- Q³ α-cristobalite SiO2(101) surface (4.9 SiOH nm⁻²), band of the torsion of OH bonded to Hf (one mode per cell) at the reacting site after the step Hf-O-H* + TiCl4 → Hf-O-TiCl3* + HCl (earlier: HfCl4 binds at O-H and loses Cl as HCl, then H2O replaces the grafted group's Cl with OH, releasing HCl (three times)), cell area 1.6 nm²: PBEsol (remark: such values missed their lab check in r2SCAN+rVV10; the product may have lower forms; less sure, as it couples to atoms that were held) harm. freq. 327 1/cm
- fluorinated m-HfO2(-111) at a coverage of 18.3 F atoms nm⁻², surface Hf atom (bonded to 4 F and 4 O; 2.2 Å below the adsorbate-free surface's top heavy atom) beside intact adsorbed WF6, coverage 0.76 × 10¹⁴ cm⁻²: r²SCAN+rVV10 (remark: the surface is metastable, as it has a lower form; a bond of the surface opens) shortest Hf–F bond length 1.89 Å, longest Hf–F bond length 2.21 Å, shortest Hf–O bond length 2.11 Å, longest Hf–O bond length 2.43 Å